Simulation summary

According to DFT (r2SCAN), BiLuLi2Te4 in P2/m, #10 has a mean distance from the Lu site to its 6 nearest neighbours of 3.050 Å.
At the HSE06+D3(BJ) level, SnHfSe4 in C2/m, #12 shows a volume of 24.2 Å³/atom.
At the HSE06+D3(BJ) level, I2Cl in P1, #1 shows a highest zone-centre vibration of the computed cell of 341.0 cm⁻¹.
According to hybrid DFT (HSE06), AuPt2Sn in P4/mmm has a lowest optical phonon at the zone centre (negative if imaginary) of 64.70 cm⁻¹.
At the SOGGA level, In2RhIr in Pmmm, #47 shows a formation energy of -0.26 eV/atom.
At the DFT (r2SCAN) level, NiAlP in P63/mmc, #194 (on the lattice of MgNiP) shows a theoretical band gap of 0.00 eV.
At the hybrid DFT (HSE06) level, NaNCO in R3m, #160 shows a theoretical band gap of 5.94 eV.
According to DFT (PBEsol), GaLaSe2 in P21, #4 (+2% biaxial strain in the (001) plane) has a volume of 24.7 Å³/atom.
According to r²SCANh, Sc2Lu2S4Br3Cl in Fmm2, #42 has a theoretical band gap of 3.15 eV.
At the DFT (LDA) level, CdNaCs2F6 in Fm-3m, #225 (at 4 GPa) shows a volume of 15.3 Å³/atom.
According to PET-OMat-S (machine-learned potential), CuAl2PS2 in I-4m2 (remark: without LO-TO splitting) has a highest zone-center phonon of 451 cm-1.
According to DFT (PBEsol), Cr2NbSi in Ama2, #40 (on the lattice of Ta2NbSi) (remark: doubtful) has a magnetic moment of 0.09 μB/atom.
According to DFT (r2SCAN), Cd3HgZn3S7 in R3m (remark: doubtful) has a lattice thermal conductivity along the c axis at 300 K of 1.193 W/(m K).
At the r²SCAN+D3(BJ) level, In2Ga4TeS3Se2 in Cm shows a volume of 26.4 Å³/atom.
According to DFT (PBEsol), InPtMg in F-43m, #216 has a volume of 20.8 Å³/atom.
At the DFT (r2SCAN) level, SnRuMg2 in P63/mmc, #194 (on the lattice of Mg2RuGa) shows a density of states within about 0.2 eV of the Fermi level of 0.524 states/eV per atom.